Crystal; Space group; System; Method; Result
GdPd2O4; I41/a; neutral boron interstitial (B_i), 28 atoms per supercell; DFT (r2SCAN); "DOS near E_F (about ±0.4 eV) 0.165 states/eV per atom; spin polarisation of the electronic states near the Fermi level -16.15 %; total magnetic moment per cell 28.93 μ_B; maximum spin magnetic moment on a single atom 6.923 μ_B"
BeZnGe2As4; I-42m; (100) facet, slab thickness = 13.8 Å; HISS; ionization potential (IP) 4.75 eV